Simulation summary

optB86b-vdW predicts that the Co-Ag-Cu compound CoAgCu in P3m1, No. 156 (remark: not the ground state) has a DOS near E<sub>F</sub> (about ±0.4 eV) of 0.864 states/eV per atom, a spin polarization near E<sub>F</sub> of -62.97 % and a largest on-site spin moment of 1.606 μB.
AM05 gives SrCu<sub>2</sub>O<sub>3</sub> (strontium copper oxide) in Pmmn, No. 59 a DOS near E<sub>F</sub> (about ±0.4 eV) of 0.314 states/eV per atom.